Calculated properties

- solid Ga2(C6H9F3NO)2(Me)4 (C6H9F3NO has SMILES CC(C)(C)N=C([O-])C(F)(F)F), molecular crystal, space group P21/c, 2 formula units per primitive cell, hypothetical packing copied from the Al analogue, an ordered model of a disordered crystal: rev-vdW-DF2 shortest non-bonded Ga...F distance between molecules 3.90 Å